- the reaction CO* → C* + O* on Mo(110) precovered with 2.3 acac per nm², 1.75 nm² cell, acac: acetylacetonate: harmonic transition-state theory on optB88-vdW//rev-vdW-DF2 (remark: the same calculation in rev-vdW-DF2 missed its lab check on clean surfaces' barriers; the layer has a lower arrangement that the search missed; any barrier to entering the layer is left out) log10 of the probability of reaction per impinging gas molecule at 300 °C, provided the layer does not block it 0.0
- reaction Ir(hfac)(CO)2* → Ir(CO)2* + hfac* on Ir(111) precovered with 7.4 Si per nm², 1.61 nm² cell, hfac: hexafluoroacetylacetonate: harmonic transition-state theory on RPBE//rev-vdW-DF2 (remark: only an estimate, as no saddle converged; may be too fast, as any rise to the separated fragments isn't counted) base-10 logarithm of the reactive sticking coefficient at 300 °C -10.9
- the reaction HCOOH* → HCO* + OH* on Ru(0001) precovered with 9.8 O per nm², 1.02 nm² cell: harmonic transition-state theory on optB88-vdW//rev-vdW-DF2 (remark: the same calculation in rev-vdW-DF2 missed its lab check on clean surfaces' barriers; the barrier may be too high, as the path starts above the reactants' lowest state; the layer rearranges into a higher form than its reference, and a lower one may exist; any barrier to entering the layer is left out) log10 of the probability of reaction per impinging gas molecule at 300 °C, provided the layer does not block it -4.0
- reaction Si2H6* → 2 SiH3* on Rh(211) precovered with 1.7 hfac per nm², 1.78 nm² cell, hfac: hexafluoroacetylacetonate: harmonic transition-state theory on optB88-vdW//rev-vdW-DF2 (remark: the same calculation in rev-vdW-DF2 missed its lab check on clean surfaces' barriers; the layer has a lower arrangement that the search missed; the layer rearranges into a higher form than its reference, and a lower one may exist; the search may have missed a lower arrangement of the layer; the path may rise further; only an estimate, as no saddle converged) log10 of the probability of reaction per impinging gas molecule at 300 °C, provided the layer does not block it -1.9
- dissociation of SiH3Cl* into SiH2Cl* and H* on the Si-terminated C54 TiSi2(111) surface precovered with 8.8 Br atoms/nm², surface cell area 1.36 nm²: harmonic transition-state theory on optB88-vdW//rev-vdW-DF2 (remark: the same calculation in rev-vdW-DF2 missed its lab check on clean surfaces' barriers; the layer has a lower arrangement that the search missed; the barrier may be too high, as the path starts above the reactants' lowest state; the surface itself rearranges; counts from the reactant's rearranged layer; the top may be too high, as its layer is in a higher form than the reactant's; the search may have missed a lower arrangement of the layer; may include a further rebuilding of the surface; the layer is metastable) log10 of the probability of reaction per impinging gas molecule at 300 °C, provided the layer does not block it -17.8